amorphous SiO2 at 4.1 OH·nm⁻² bearing the O-Co(CO)2* species left when CoCp(CO)2 reacts with O-H* and gives off C5H6, reaction Co(CO)2* + H2 → Co(CO)(H2)* + CO, A = 1.45 nm² per cell | r²SCAN+rVV10 (remark: one patch of a glass that a learned potential made; the precursor's own reaction is doubtful; the slab has a lower form) | r(Co–H) for the bond formed, product structure: 1.49 Å
TiN(111), with a full layer of O in the places of the next N, and H on one O in three, carrying the product of O-H* + CoCp(CO)2 → O-Co(CO)2* + CpH, reaction Co(CO)2* + H2 → Co(CO)(H2)* + CO, 0.93 nm² cell | r²SCAN+rVV10 (remark: the precursor's own reaction is doubtful) | r(Co–H) for the bond formed, product structure: 1.52 Å